Computed values

Ni$_{3}$RuSi$_{8}$ (Pm-3m), +2.4% (001) biaxial strain by r2SCAN (remark: doubtful) -> strain energy 7.135 meV atom⁻¹
Al$_{2}$ZnO$_{4}$ spinel (Fd-3m), -3% (110) biaxial strain by r2SCAN+D3(BJ)-ATM -> strain energy 23.22 meV atom⁻¹, ⟨σ$_{∥}$⟩ (tension positive) -13.48 GPa
AlIn$_{3}$N$_{4}$ (P-43m), +2% (001) biaxial strain by r2SCAN -> strain energy 5.642 meV atom⁻¹, ⟨σ$_{∥}$⟩ (tension positive) 3.223 GPa
rock salt CaO (Fm-3m), -0.8% (111) biaxial strain by PBEsol -> strain energy 1.347 meV atom⁻¹, ⟨σ$_{∥}$⟩ (tension positive) -2.014 GPa
GeSi$_{3}$ (P-4m2), -1.5% (001) biaxial strain by PET-OMAD-S (machine-learned potential) -> strain energy 3.988 meV atom⁻¹, ⟨σ$_{∥}$⟩ (tension positive) -2.115 GPa
Ga$_{3}$BP$_{4}$ (P-4m2), +0.75% (001) biaxial strain by OFR2 -> strain energy 1.085 meV atom⁻¹, ⟨σ$_{∥}$⟩ (tension positive) 1.156 GPa
CdSe (P4$_{2}$/mnm), [110]–[001] shear strain: +3.6% by bond-order (force field) -> strain energy 1.818 meV atom⁻¹, τ$_{shear}$ 0.552 GPa
RuAsTe (P2$_{1}$/c), [100]–[010] shear strain: +5.4% by PBEsol -> strain energy 18.53 meV atom⁻¹, τ$_{shear}$ 5.619 GPa
CaRbCsCl$_{4}$ (I4mm), +1.2% (001) biaxial strain by AM05 -> strain energy 1.090 meV atom⁻¹, ⟨σ$_{∥}$⟩ (tension positive) 0.437 GPa
trigonal NbLiO$_{3}$, [0001]–[1-100] shear strain: +1.2% by PBEsol -> strain energy 0.275 meV atom⁻¹, τ$_{shear}$ 0.697 GPa
Ag2InBS4 (I-4), +3% biaxial strain in the (001) plane by PET-OMat-S (machine-learned potential) -> strain energy 6.840 meV atom⁻¹, ⟨σ$_{∥}$⟩ (tension positive) 1.712 GPa
Al$_{2}$ScCNO (R-3m), +1.5% axial strain in the [11-20] direction by r2SCAN -> strain energy 2.595 meV atom⁻¹, axial stress under uniaxial loading (tensile positive) 4.950 GPa
Zn$_{4}$BeS$_{5}$ (I-4m2), +1.2% (001) biaxial strain by PBEsol -> strain energy 1.654 meV atom⁻¹, ⟨σ$_{∥}$⟩ (tension positive) 1.203 GPa
thortveitite-type Sc$_{2}$Si$_{2}$O$_{7}$, -1.5% (100) biaxial strain by rigid-ion Morse (force field) -> strain energy 5.140 meV atom⁻¹, ⟨σ$_{∥}$⟩ (tension positive) -4.760 GPa
GeSi$_{8}$C (R3m), +1.5% (10-10) biaxial strain by PET-OMat-S (machine-learned potential) -> strain energy 4.917 meV atom⁻¹, ⟨σ$_{∥}$⟩ (tension positive) 2.814 GPa
ScK$_{2}$CsP$_{2}$O$_{8}$ (P-3m1), -1.2% axial strain in the [11-20] direction by r2SCAN -> strain energy 0.894 meV atom⁻¹, axial stress under uniaxial loading (tensile positive) -1.607 GPa
LiNbO3-type ZnGeO$_{3}$ (R3c), +2% axial strain in the [11-20] direction by PBEsol -> strain energy 3.549 meV atom⁻¹, axial stress under uniaxial loading (tensile positive) 5.938 GPa
TeO2 (C2), -1.5% biaxial strain in the (100) plane by r2SCAN -> strain energy 1.351 meV atom⁻¹, ⟨σ$_{∥}$⟩ (tension positive) -0.898 GPa
La$_{4}$O (Pm-3m), -2.4% (110) biaxial strain by PET-OMat-S (machine-learned potential) -> strain energy 9.012 meV atom⁻¹, ⟨σ$_{∥}$⟩ (tension positive) -2.191 GPa
9R-BaRuO3 (R-3m), -3.6% uniaxial strain along [11-20] by LDA -> strain energy 9.595 meV atom⁻¹, axial stress under uniaxial loading (tensile positive) -6.717 GPa
ZnO (F-43m), +2.4% uniaxial strain along [001] by Tersoff (force field) -> strain energy 2.661 meV atom⁻¹, axial stress under uniaxial loading (tensile positive) 3.239 GPa
BeGaAlSe4 (I-4), +1.6% biaxial strain in the (001) plane by PET-OMAD-S (machine-learned potential) -> strain energy 2.324 meV atom⁻¹, ⟨σ$_{∥}$⟩ (tension positive) 1.039 GPa
Fr5CuO2Te (P4/mmm), -1% biaxial strain in the (110) plane by r2SCAN+D3(BJ)-ATM -> strain energy 0.802 meV atom⁻¹, ⟨σ$_{∥}$⟩ (tension positive) -0.330 GPa
AlGaScN$_{3}$ (P3m1), +1% axial strain in the [1-100] direction by PET-OMat-S (machine-learned potential) -> strain energy 1.027 meV atom⁻¹, axial stress under uniaxial loading (tensile positive) 3.215 GPa